With hybrid DFT (HSE06), we obtain for CaNi2SiAs (I4mm) a mean density of states in a window of roughly ±0.2 eV centred on EF of 0.393 states/eV per atom. Calculations on CuAl2-type Ta2Ni (I4/mcm) (-1.5% biaxial strain in the (001) plane) with DFT (r2SCAN) yield a mean density of states in a window of roughly ±0.2 eV centred on EF of 0.899 states/eV per atom, a strain energy per atom of 10.55 meV/atom and an average in-plane stress (tensile positive) of -7.344 GPa. With DFT (r2SCAN), we obtain for AlNiCu (P4mm) a mean density of states in a window of roughly ±0.2 eV centred on EF of 0.481 states/eV per atom. With DFT (PBEsol), we obtain for GeSi₅C₂ (P3m1) a mean density of states in a window of roughly ±0.2 eV centred on EF of 0.262 states/eV per atom. With DFT-LDA, we obtain for MgLaNi₂P₂ (P3̄m1) (ε_biax = -1% in the (112̄0) plane) a mean density of states in a window of roughly ±0.2 eV centred on EF of 0.450 states/eV per atom, a strain energy per atom of 2.335 meV/atom and an average in-plane stress (tensile positive) of -2.517 GPa. With AM05, we obtain for RhPt2Ga2 (P-3m1) a mean density of states in a window of roughly ±0.2 eV centred on EF of 0.217 states/eV per atom. With DFT-LDA, we obtain for Hf₂TaW₂N₅ (P3m1) a mean density of states in a window of roughly ±0.2 eV centred on EF of 0.278 states/eV per atom. Calculations on TaRuPtNi (Pmmm) with BEEF-vdW yield a mean density of states in a window of roughly ±0.2 eV centred on EF of 0.822 states/eV per atom and a Fermi-surface average of vF of 2.677 10⁵ m/s.